Simulation summary

Q: What does dielectric-dependent r2SCAN hybrid on r2SCAN geometries give for the extrinsic Frank partial in BP (boron phosphide) (space group F-43m, #216) (Burgers vector 1/3⟨111⟩, line along ⟨110⟩, fault plane (111), core structure: 5/7 ring, with every atom fourfold, dipole array with cores 16 Å apart) (remark: the same calculation in HSE06 missed its lab check; the cell has little or no gap, so it may not be converged; an electronic state is unsure)?
A: The highest filled level above the bulk valence band (over both cores, with a bulk gap of 2.0 eV) is 0.50 eV and the lowest empty level above the bulk valence band (over both cores, with a bulk gap of 2.0 eV) is 1.06 eV.

Q: What does dielectric-dependent r2SCAN hybrid on r2SCAN geometries give for the sessile Lomer edge dislocation in SiC (silicon carbide) (space group F-43m, #216) (Burgers vector 1/2⟨110⟩, line along ⟨110⟩, glide plane (001), core structure: 5/7 ring, dipole array with cores 15 Å apart) (remark: the same calculation in HSE06 missed its lab check; the crystal between the cell's cores is strongly sheared)?
A: The highest filled level above the bulk valence band (over both cores, with a bulk gap of 2.6 eV) is 0.35 eV and the lowest empty level above the bulk valence band (over both cores, with a bulk gap of 2.6 eV) is 2.54 eV.

Task: estimate the dielectric-dependent r2SCAN hybrid on r2SCAN geometries result for the 90° Shockley partial in ZnSe (space group F-43m) (Burgers vector 1/6⟨112⟩, line along ⟨110⟩, glide plane (111), lowest core structure found, dipole array with cores 19 Å apart) (remark: the same calculation in HSE06 missed its lab check).
Answer: highest filled level above the bulk valence band (over both cores, with a bulk gap of 2.83 eV) 1.49 eV and lowest empty level above the bulk valence band (over both cores, with a bulk gap of 2.83 eV) 2.46 eV

Q: What does dielectric-dependent r2SCAN hybrid on r2SCAN geometries give for the threading mixed (a+c) dislocation in ZnO (space group P63mc) (Burgers vector 1/3⟨11-23⟩, line along [0001], glide plane (1-100), lowest core structure found, dipole array with cores 17 Å apart) (remark: the same calculation in HSE06 missed its lab check)?
A: The highest filled level above the bulk valence band (over both cores, with a bulk gap of 3.36 eV) is 0.13 eV and the lowest empty level above the bulk valence band (over both cores, with a bulk gap of 3.36 eV) is 3.27 eV.

Task: estimate the HSE06 on r2SCAN geometries result for the 90° Shockley partial in BN (space group F-43m) (Burgers vector 1/6⟨112⟩, line along ⟨110⟩, glide plane (111), lowest core structure found, dipole array with cores 12 Å apart) (remark: this method missed its lab check).
Answer: highest filled level above the bulk valence band (over both cores, with a bulk gap of 5.79 eV) 1.91 eV and lowest empty level above the bulk valence band (over both cores, with a bulk gap of 5.79 eV) 3.31 eV

Task: estimate the HSE06 on r2SCAN geometries result for the TED in AlN (aluminum nitride) (space group P63mc, #186) (Burgers vector 1/3⟨11-20⟩, line along [0001], glide plane (1-100), core structure: 4 ring, dipole array with cores 18 Å apart) (remark: this method missed its lab check).
Answer: highest filled level above the bulk valence band (with a bulk gap of 5.59 eV) 0.50 eV and lowest empty level above the bulk valence band (with a bulk gap of 5.59 eV) 4.82 eV

Q: What does HSE06 on r2SCAN geometries give for the extrinsic Frank partial in BAs (boron arsenide) (space group F-43m, #216) (Burgers vector 1/3⟨111⟩, line along ⟨110⟩, fault plane (111), core structure: 5/7 ring, with every atom fourfold, dipole array with cores 17 Å apart) (remark: this method missed its lab check; the cell has little or no gap, so it may not be converged; an electronic state is unsure)?
A: The highest filled level above the bulk valence band (over both cores, with a bulk gap of 1.84 eV) is 0.24 eV and the lowest empty level above the bulk valence band (over both cores, with a bulk gap of 1.84 eV) is 0.48 eV.

Task: estimate the HSE06 on r2SCAN geometries result for the perfect dislocation of pure screw character in AlAs (aluminum arsenide) (space group F-43m, #216) (Burgers vector 1/2⟨110⟩, line along ⟨110⟩, core structure: glide set, reconstructed with a double period, dipole array with cores 20 Å apart) (remark: this method missed its lab check).
Answer: highest filled level above the bulk valence band (with a bulk gap of 2.09 eV) 0.23 eV and lowest empty level above the bulk valence band (with a bulk gap of 2.09 eV) 1.82 eV

Q: What does r²SCAN give for the TED in GaN (gallium(III) nitride) (space group P63mc, #186) (Burgers vector 1/3⟨11-20⟩, line along [0001], glide plane (1-100), core structure: 8 ring, dipole array with cores 18 Å apart) (remark: the same calculation in HSE06 missed its lab check)?
A: The highest filled level above the bulk valence band (with a bulk gap of 2.37 eV) is 0.50 eV and the lowest empty level above the bulk valence band (with a bulk gap of 2.37 eV) is 2.03 eV.

Q: What does HSE06 on r2SCAN geometries give for the 90° Shockley partial dislocation on the basal plane in InN (indium(III) nitride) (space group P63mc, #186) (Burgers vector 1/3⟨1-100⟩, line along ⟨11-20⟩, glide plane (0001), core structure: glide set, with the double-period reconstruction, dipole array with cores 17 Å apart) (remark: this method missed its lab check; the cell has little or no gap, so it may not be converged; bands overlap or are partly filled)?
A: The highest filled level above the bulk valence band (over both cores, with a bulk gap of 0.68 eV) is 1.22 eV and the lowest empty level above the bulk valence band (over both cores, with a bulk gap of 0.68 eV) is 1.33 eV.